According to r2SCAN+D4, joséite-B (Bi₄Te₂S) has a ΔEf of -0.24 eV atom⁻¹.
According to r2SCAN+rVV10, cinnabar (HgS) has a ΔEf of -0.24 eV atom⁻¹. Experimentally, HgS (P3221) has a formation enthalpy of -58.2 kJ/mol (α (cinnabar), 298 K).
At the DFT (r2SCAN) level, Ag₂HgSI₂ (C222₁) shows a ΔEf of -0.28 eV atom⁻¹.
According to DFT (PBE), BeMnSiO₄ (I4̄) has a ΔEf of -2.34 eV atom⁻¹.
At the DFT (r2SCAN) level, K₂S₂O₇ (Cm) shows a ΔEf of -1.78 eV atom⁻¹. In experiments on K2S2O7 (C2/c), the formation enthalpy is -1986.6 kJ/mol (298 K).
According to r2SCAN+rVV10, alpha-PbO2-type MnF₂ has a ΔEf of -2.91 eV atom⁻¹. Measurements on MnF2 (P42/mnm) find a formation enthalpy of -795.5 kJ/mol (298 K).
At the DFT (r2SCAN) level, Rb₂Fe₃S₄ (Ibam) shows a ΔEf of -0.94 eV atom⁻¹.
According to r2SCAN+rVV10, InSnBr₃ (Cmcm) has a ΔEf of -0.78 eV atom⁻¹.
According to DFT (r2SCAN), Mn₂CoGa (F4̄3m) has a ΔEf of -0.21 eV atom⁻¹.
At the DFT (r2SCAN) level, Y6UO12 (R-3) shows a ΔEf of -3.83 eV atom⁻¹.
At the r2SCAN+U level, K₂FeO(PO₄) (P2₁) shows a ΔEf of -2.28 eV atom⁻¹.
According to r2SCAN+rVV10, Ta₃PoI₇ (P3m1) has a ΔEf of -0.50 eV atom⁻¹.